SrAl2HfO6 in R32, no. 155, P = 4 GPa / DFT (LDA) / electron effective mass m*: 0.76 mₑ
CdHgZn2S4 in P3m1, no. 156 / revPBE / electron effective mass m*: 0.12 mₑ
Ga2TeSe in R3m, no. 160 / DFT (r2SCAN) / electron effective mass m*: 0.12 mₑ
BiAlO3 in R3m, -0.75% uniaxial strain along [11-20] / AM05 / electron effective mass m*: 0.30 mₑ
CuInO2 (copper indium oxide) in R-3m, no. 166, fixed CuRhO2 cell / DFT (r2SCAN) / electron effective mass m*: 0.52 mₑ
ScTaO4 (scandium orthotantalate) in P-4m2, no. 115 / DFT (PBEsol) (remark: doubtful) / electron effective mass m*: 0.64 mₑ
BaSrTi2O6 (BST 50/50) in Pm, no. 6 / DFT (PBE) / electron effective mass m*: 0.88 mₑ
orthorhombic SiS2 in Ibam, +0.8% biaxial strain in the (001) plane / PBE+D3(BJ) / electron effective mass m*: 0.92 mₑ
CdZnSe2 in P-4m2, no. 115 / DFT (PBEsol) / electron effective mass m*: 0.07 mₑ
Na2Zn2O3 in P21/c, -1.2% biaxial strain in the (100) plane / DFT (r2SCAN) / electron effective mass m*: 0.28 mₑ
InAl3N4 in P3m1, no. 156, biaxial ε∥ = +1%, (0001) plane / DFT (PBEsol) / electron effective mass m*: 0.27 mₑ
WMoO6 in P4cc, +2% biaxial strain in the (110) plane / DFT (PBEsol) (remark: doubtful) / electron effective mass m*: 0.28 mₑ